{"formula": "ZrTa3B4", "sg": "No. 25", "case": "(001) surface plane", "xc": "r2SCAN", "remark": "on the Ta side of (001), next to Ta", "r2SCAN energy of H2O fragments coadsorbed on neighboring sites [eV]": -3.44}
{"formula": "TiW2", "sg": "No. 164", "case": "(01-11) surface plane", "xc": "r2SCAN", "remark": "on (01−11), next to Ti and W", "r2SCAN energy of H2O fragments coadsorbed on neighboring sites [eV]": -2.83}
{"formula": "Zr3Ru4In", "sg": "R-3m", "case": "(11-20) surface", "xc": "r2SCAN", "remark": "on (11−20), next to Ru and Zr", "r2SCAN energy of H2O fragments coadsorbed on neighboring sites [eV]": -1.84}
{"formula": "TiWNi6", "sg": "No. 187", "case": "(0001) surface plane", "xc": "r2SCAN", "remark": "on the TiNi3 side of (0001), O next to Ti, H to Ni", "r2SCAN energy of H2O fragments coadsorbed on neighboring sites [eV]": -1.80}